Calculations on Y(CN₂)F (Cmcm, orthorhombic) with r2SCAN (remark: without LO-TO splitting) yield a maximum zone-center phonon frequency (no LO-TO splitting) of 2100 cm⁻¹.
With r2SCAN, we obtain for Sn6SiO8 (P63mc) (remark: has imaginary modes; without LO-TO splitting) a maximum zone-center phonon frequency (no LO-TO splitting) of 870 cm⁻¹.
Calculations on ZrP2S7 (Fddd) with r2SCAN+rVV10 (remark: without LO-TO splitting) yield a maximum zone-center phonon frequency (no LO-TO splitting) of 636 cm⁻¹.
With PBEsol+U, we obtain for AgZn(SO₄)₂ (C2/m, monoclinic) (remark: without LO-TO splitting) a maximum zone-center phonon frequency (no LO-TO splitting) of 1155 cm⁻¹.
With r2SCAN+U, we obtain for In2CrF6 (P-1) (remark: without LO-TO splitting) a maximum zone-center phonon frequency (no LO-TO splitting) of 521 cm⁻¹.
Calculations on sodalite-type Cd₄Al₆O₁₂S with r2SCAN (remark: without LO-TO splitting) yield a maximum zone-center phonon frequency (no LO-TO splitting) of 865 cm⁻¹.
Calculations on CaPdF₄ (P2₁/c, monoclinic) with r2SCAN (remark: has imaginary modes; without LO-TO splitting) yield a maximum zone-center phonon frequency (no LO-TO splitting) of 418 cm⁻¹.
Calculations on TmZn₂ (Imma, orthorhombic) with r2SCAN (remark: without LO-TO splitting) yield a maximum zone-center phonon frequency (no LO-TO splitting) of 212 cm⁻¹.
With r2SCAN, we obtain for Cs₂NaGaF₆ (R3̄m, rhombohedral) (remark: without LO-TO splitting) a maximum zone-center phonon frequency (no LO-TO splitting) of 521 cm⁻¹.
Calculations on RbBS₂ (R3̄c, rhombohedral) with r2SCAN+rVV10 (remark: without LO-TO splitting) yield a maximum zone-center phonon frequency (no LO-TO splitting) of 947 cm⁻¹.
Calculations on BaYAgSe₃ (Cmcm, orthorhombic) with r2SCAN+rVV10 (remark: without LO-TO splitting) yield a maximum zone-center phonon frequency (no LO-TO splitting) of 196 cm⁻¹.
With r2SCAN, we obtain for monoclinic LiErO₂ (remark: without LO-TO splitting) a maximum zone-center phonon frequency (no LO-TO splitting) of 657 cm⁻¹.